Computed values

C on the O site paired with Cl on the O site in alpha-Al2O3 (charge 0, spin 1/2, about C1 symmetry, nucleus: Al with 5 O at 1.89 to 2.06 Å and 1 C at 1.91 Å, 1.91 Å from the atom with the most spin) was studied in HSE06 (remark: the isotropic part lacks core polarization), where its principal ²⁷Al hyperfine value (smallest in size) equals -11.1 MHz, its principal ²⁷Al hyperfine value (middle in size) equals -19.2 MHz and its principal ²⁷Al hyperfine value (largest in size) equals -19.5 MHz.

Within HSE06, Ca on Al's site next to Ga on Al's site in wurtzite AlN (space group P63mc) (charge +1, spin 1, about C1 symmetry, nucleus: Al with 4 N at 1.85 to 1.93 Å, 1.93 Å from the atom with the most spin) (remark: the isotropic part lacks core polarization) is found to have a principal ²⁷Al hyperfine value (smallest in size) of -10.4 MHz, a principal ²⁷Al hyperfine value (middle in size) of -11.7 MHz and a principal ²⁷Al hyperfine value (largest in size) of -12.0 MHz.

Within HSE06, Al on the Hf site paired with Ti on the Hf site in HfZrO4 (space group Pc) (polar orthorhombic phase, Hf and Zr in alternate (001) planes, charge -2, spin 1/2, about C1 symmetry, nucleus: Al with 6 O at 1.89 to 2.10 Å, part of the defect, 3.61 Å from the atom with the most spin) (remark: the isotropic part lacks core polarization) is found to have a principal ²⁷Al hyperfine value (smallest in size) of -0.03 MHz, a principal ²⁷Al hyperfine value (middle in size) of -0.09 MHz and a principal ²⁷Al hyperfine value (largest in size) of 1.30 MHz.